First-principles data

* CuSc3 (space group Pnma), (010) slab, 8.7 Å thick film: vdW-DF-cx vacuum work function 2.4 eV
* Pd2Ni (space group I4/mmm), (001) surface, 16.3 Å film: PBEsol vacuum work function 5.1 eV
* Pt8Mo (space group I4/mmm), (100) slab, 8.3 Å thick film: r²SCAN vacuum work function 5.4 eV
* FeMoTa2 (space group Fm-3m), (110) slab, 8.8 Å thick film: MGGAC vacuum work function 4.8 eV
* Mo3Nb2Ta (space group Cmmm), (010) slab, 9.2 Å thick film: PBEsol vacuum work function 4.6 eV
* AlRh2Sc3 (space group P4/mmm), (110) slab, 9.1 Å thick film: r²SCAN vacuum work function 4.0 eV
* FeMnB2 (space group Amm2), (010) slab, 4.3 Å thick film: HISS vacuum work function 4.1 eV
* Co5Ti (space group Cmmm), (100) slab, 5.2 Å thick film: BEEF-vdW (remark: doubtful) vacuum work function 4.6 eV
* Pd5Se (space group C2/m), (010) slab, 8.7 Å thick film: HISS vacuum work function 5.1 eV
* CoNi2Al2 (space group I4/mmm), (001) surface, 21.5 Å film: HISS vacuum work function 4.7 eV
* GaPd2SrSi (space group P4/nmm), (100) slab, 4.3 Å thick film: HSE06 vacuum work function 3.4 eV
* NbZr2HfN4 (space group R3m), (11-20) slab, 4.8 Å thick film: r²SCAN+SOC vacuum work function 3.3 eV
* InMgCa (space group P4/nmm), (100) slab, 8.9 Å thick film: rev-vdW-DF2 vacuum work function 3.3 eV
* Sc2Zn2Al (space group P4/mbm), (100) surface, 10.1 Å film: PBEsol vacuum work function 3.4 eV
* Pd5V2 (space group C2/c), (100) slab, 12.1 Å thick film: HISS (remark: doubtful) vacuum work function 4.4 eV
* Rh5Cu (space group C2/m), (010) surface, 7.5 Å film: HSE06 vacuum work function 5.1 eV
* Hf5Se6Te4, Br substituting for Te (site 3 of 4) in a sheet, 1 in 8: PBEsol vacuum work function 4.8 eV
* Al5Ni4Ru (space group P4/m), (101) slab, 10.7 Å thick film: r²SCAN vacuum work function 4.5 eV
* Mo2AsS2 (space group P21/m), (010) surface, 9.5 Å film: HISS vacuum work function 4.5 eV
* CoMo2B2 (space group Immm), (100) slab, 11.0 Å thick film: LDA vacuum work function 4.4 eV
* ZrTeHI, Sb_Te in a sheet, substituted fraction x = 1/9: PBEsol (remark: doubtful) vacuum work function 3.9 eV
* Ru5Nb2Ti3 (space group P2/m), (110) slab, 5.6 Å thick film: HISS vacuum work function 3.7 eV
* Sn2Pd6Si, (10-10) slab, approximately 12 Å thick, indexed in the ordered unit cell, with Pt on the outermost Pd sites: PBEsol vacuum work function 4.8 eV
* MgRuRhSi (space group F-43m), (110) surface, 12.6 Å film: LDA vacuum work function 4.6 eV
* Sc4Co2Cu (space group R-3m), (0001) surface, 14.1 Å film: HISS vacuum work function 2.9 eV
* VPdAu (space group I4mm), (110) surface, 9.7 Å film: PBEsol vacuum work function 4.8 eV
* HfZrB4 (space group P6/mmm), (11-20) surface, 7.9 Å film: BEEF-vdW vacuum work function 4.4 eV
* GaCuY2 (space group Fm-3m), (110) slab, 7.4 Å thick film: LDA vacuum work function 3.9 eV
* Hf4NiSn (space group P4/mcc), (101) surface, 8.4 Å film: HSE06 vacuum work function 3.7 eV
* CaAs2 (space group Pnma), (001) slab, 10.4 Å thick film: mBEEF vacuum work function 3.7 eV
* Ni2PtCo4 (space group R3m), (11-20) slab, 3.8 Å thick film: r²SCAN vacuum work function 4.6 eV
* SnTiZr (space group I4/mmm), (100) slab, 5.9 Å thick film: HISS (remark: doubtful) vacuum work function 4.1 eV